| Compound | Space group | System | Functional | Remark | Result |
|---|---|---|---|---|---|
| Cd₃Hg₂SeTe₄ | Imm2 | (100) surface, 4.6 Å thick film | PBEsol+D3(BJ) | doubtful: it includes the strain energy of another functional's geometry | surface formation energy 0.46 J m⁻² |
| CuO | P42/mmc | Co substituting for Cu, 1 in 16 | DFT (r2SCAN) | - | substitution energy E_sub -1.94 eV |
| Ca₂Ru₄B₂Sn₃Si | I4mm | - | DFT-PBEsol | - | formation energy per atom -0.40 eV per atom |
| ScGe₂TaO₈ | I4̄m2 | N-on-O substitution (N_O) (site 1 of 2), sublattice concentration 1/32 | hybrid DFT (HSE06) | - | substitution energy E_sub 4.98 eV |
| Ir₂CoZn | I4̄m2 | (100) surface, 5.5 Å thick film | hybrid DFT (HSE06) | - | work function Φ 4.93 eV |
| orthorhombic silver gallium sulfide | - | (010) surface, 7.9 Å thick film | DFT (r2SCAN) | - | IP 6.18 eV |
| Bi₂O₂Se (bismuth oxyselenide) | I4/mmm | Ru-on-Bi substitution (Ru_Bi), 10% Ru doping | DD-RSH-CAM | - | calculated highest occupied to lowest unoccupied eigenvalue gap 1.018 eV; M_tot per cell 3 Bohr magnetons; highest spin moment of any atom 2.626 Bohr magnetons |
| Nb₆WCN₆ | P3m1 | - | DFT (LDA) | - | formation energy per atom -1.37 eV per atom |
| AcZn2VN4 | I-42m | (100) surface, 10.7 Å film | DFT (r2SCAN) | - | electron affinity χ 4.11 eV |
| ordered TiIn₀.₅Al₀.₅ | P4/mmm | - | PBEsol+DMFT | - | largest persistent d-electron local moment in the paramagnet 0.320 Bohr magnetons; largest instantaneous d-shell moment m_inst 1.669 Bohr magnetons; QP mass enhancement 1.330 |
| NbSn2S4Se2 | C2/m | sheet, 1 layer | DFT (r2SCAN) | - | N(E) within ~0.2 eV of EF 0.214 states/eV per atom |
| CaAgTaS₄ | Cmcm | - | DFT (r2SCAN) | - | unit-cell parameter a 7.671 Å; unit cell dimension b 11.36 Å; unit cell dimension c 8.116 Å |